First-principles data

An In atom (bonded to 5 O and 1 H; to 6 O without the defect; 1.89 Å from the defect) at an O vacancy holding two H (charge 0; as two H on metals; the missing O was bonded to 2 In and 1 Ga; nearest metals Ga at 1.8 Å, In at 2.1 Å, Zn at 3.0 Å, In at 3.2 Å and Zn at 3.4 Å) in amorphous indium gallium zinc oxide with an atomic ratio of In:Ga:Zn = 5:1:6 was studied in r²SCAN (remark: such values missed their lab check, which had only other elements; a learned potential made the glass; includes a lasting rearrangement of the glass), where its ¹¹⁵In C_Q equals 142 MHz and its asymmetry parameter η of the electric field gradient tensor equals 0.41.
The reaction H(g) + Cl* → HCl(g) (abstraction by a radical) at a surface Si atom that is rebonded to a step on Cl-covered Si(001)-2×1 with rebonded SB steps (4.73 nm² cell) was studied in r2SCAN+rVV10, where its change in activation energy on including ZPE, with the adsorbed state as the initial state equals 0.00 eV, its ΔZPE of the transition state relative to the separated reactants equals 0.02 eV, its zero-point energy correction to the adsorption energy before reaction equals 0.02 eV and its ZPE(separated products) − ZPE(separated reactants) equals 0.14 eV.
A complex of a Zn vacancy and a substitutional Hf impurity at the In site (V_Zn–Hf_In) in indium gallium zinc oxide InGaZnO4 in P2/m (Ga and Zn ordered in rows, charge 0, spin 1/2, on the In site with 6 O at a mean 2.19 Å, about C1 symmetry, nucleus: Ga with 4 O at 1.84 to 1.88 Å, 2.42 Å from the atom with the most spin) was studied in PBEsol on HSE06 geometries (remark: this charge is never the stable one; the sign means little, as η is near 1), where its ⁶⁹Ga nuclear quadrupole coupling eQV_zz/h equals 12.7 MHz.
Within r²SCAN, In2O3:Ge (Ia-3, 6.25% of In sites, [Ge] = 1.9×10²¹ cm⁻³) (periodic array of neutral dopants, site beside 6 O, at the undoped r2SCAN lattice, site symmetry -3, no spin-orbit coupling) (remark: the same calculation in HSE06 missed its lab check; another form is close in energy, and other methods may prefer it) is found to have an E_F − E_V of 3.205 eV, a shift of the absorption edge to higher energy of 1.582 eV, an electron optical effective mass of 0.465 m_0 and a plasma energy E_p without background dielectric screening of 2.38 eV.
regular gallium-oxygen bond near the interface of amorphous HfO2 on amorphous InGa3Zn2O8 (1.6 Å into the amorphous InGa3Zn2O8 from interface 2, total charge 0, reaction: among the atoms of Ga-O + H2, a step that breaks Ga-O, In-O, In-O, Hf-O, Hf-H and H-H and forms In-H, O-Hf and O-H) was studied in HISS (remark: one path at one site in one model; the reactants have a lower arrangement; not checked against measurements), where its energy change from the isolated neutral site and gaseous H2 to the initial state equals 0.83 eV.
Within LAK + Boltzmann transport with a constant mean free path, the Mg-Cu compound MgCu2 in Fd-3m (r2SCAN structure) (remark: the same calculation in r2SCAN missed its lab check) is found to have a n_H(295 K) from the magnitude of the mean Hall coefficient of 3.93 ×10²² cm⁻³ and a Hall mobility μ_H at 295 K per nanometer of mean free path of 2.03 cm²/(V s).
As on Si's site next to a vacancy of C in 4H-SiC in P63mc (4H polytype, charge 0, spin 1/2, on the hexagonal site of Si and the quasi-cubic site of C, about Cs symmetry, nucleus: C with 4 Si at 1.87 to 1.90 Å, 1.88 Å from the atom with the most spin, mean of 2 alike) was studied in HSE06, where its ¹³C hyperfine A-tensor eigenvalue closest to zero equals 23.3 MHz, its middle principal component of the carbon-13 HFC tensor (ordered by magnitude) equals 23.7 MHz, its largest-magnitude principal component of the carbon-13 HFC tensor equals 34.0 MHz and its core-polarization correction to the ¹³C Fermi-contact hyperfine coupling equals -2.76 MHz.
The band of the Mo-Cl stretch of Cl bonded to Mo (mixed with the motion of the slab's own bonds; one mode per cell) at the reacting site after the step MoO2Cl2 → MoO2Cl* + Cl* on bare AlN(10-10) (0.9 nm² cell) was studied in rev-vdW-DF2 (remark: the product may have lower forms), where its bond length averaged over the stretching bonds equals 2.284 Å.